Calculated properties

crystal  space group  case  lab value  functional  calculated bandgap [eV]
H2NaO2Rb  #6  biaxially strained by +3% in the (001) plane, cell otherwise fixed  -  PBE0  4.81
GeS  #225  cell parameters taken from GeSe  unstrained GeS (Pnma): band gap = 1.8 eV (300 K)  HSE06 hybrid DFT  0.63